Computed values

WAs2Te2 [R3m] by TASK → theoretical E_g^dir − E_g (TASK) 0.28 eV